| crystal | symmetry | functional | net magnetic moment μ [μB per atom] |
|---|---|---|---|
| C$_{18}$CuK$_{4}$N$_{18}$O$_{18}$Rb$_{13}$ | C2, #5 | r²SCAN | 0.00 |
| Au$_{2}$BaSe$_{4}$Si | I222, #23 | r2SCAN+rVV10 | 0.00 |
| CCr$_{2}$Ge | R$\bar{3}$m, #166 | r²SCAN | 0.00 |
| CeO$_{6}$Sr$_{4}$ | R$\bar{3}$c, #167 | r²SCAN | 0.00 |